First-principles data

1. Ca2Zn5Ga (Cmcm, orthorhombic): r2SCAN resistivity × MFP, worst axis 24.1 ×10⁻¹⁶ Ω m²
2. Ni5AuAl4 (P4/mmm, tetragonal): r2SCAN resistivity × MFP, worst axis 10.0 ×10⁻¹⁶ Ω m²
3. Ca2AgIn3 (Pmm2, orthorhombic): r2SCAN resistivity × MFP, worst axis 34.4 ×10⁻¹⁶ Ω m²
4. Hf4Pd (I4/mmm, tetragonal): r2SCAN resistivity × MFP, worst axis 15.8 ×10⁻¹⁶ Ω m²
5. HfCrAs2 (P-3m1, trigonal): r2SCAN resistivity × MFP, worst axis 52.3 ×10⁻¹⁶ Ω m²
6. Ba2Au2Bi (Immm, orthorhombic): r2SCAN+rVV10 resistivity × MFP, worst axis 61.4 ×10⁻¹⁶ Ω m²
7. Cr2C (P-31m): r2SCAN resistivity × MFP, worst axis 75.0 ×10⁻¹⁶ Ω m²
8. Fe5Sn (Cmmm, orthorhombic): r2SCAN resistivity × MFP, worst axis 11.4 ×10⁻¹⁶ Ω m², transport spin polarization Pt 72 %